rev-vdW-DF2 gives the surface reaction N2H4(ads) → NH2NH(ads) + H(ads) on Cp-covered Rh(111) (1.9 Cp nm⁻²) (simulation cell of 1.57 nm² in the surface plane) a breaking N-H bond distance at the TS of 1.53 Å, an imaginary frequency of the transition state (magnitude, rigid slab) of 847 1/cm, a net Bader charge of the adsorbate at the transition state of -0.06 e and a change in forward activation energy on including zero-point energy of -0.22 eV.